DFT results

Q: What does DFT (r2SCAN) give for Sn on Si's site at the C core of the Lomer edge dislocation in SiC in F-43m (Burgers vector 1/2⟨110⟩, line along ⟨110⟩, glide plane (001), core structure: 5/7 ring, one defect per 12.3 Å of line) (remark: the crystal between the cell's cores is strongly sheared)?
A: The shortest interatomic distance to Sn at the core in charge state 0 is 2.16 angstrom, the q_Löwdin(Sn) at the dislocation core, defect charge q = 0 is 1.02 e, the distance of the lowest-energy site from the dislocation core centre, charge state 0 is 3.0 angstrom and the excess Voronoi volume of its most stable site in the clean dislocation core, for charge state 0 is 19.8 %.